Calculated properties

| crystal | symmetry | system | theory | net unpaired spin on all iridium atoms combined [electrons] | net unpaired spin on all oxygen atoms combined [electrons] | net unpaired spin on all silicon atoms combined [electrons] |
|---|---|---|---|---|---|---|
| quartz (silica) | P3221 | Ir on the Si site (Ir(Si)), q = 0, S = 3/2, approximately C1 symmetry | r²SCAN on HSE06 geometries | 1.83 | 1.13 | 0.04 |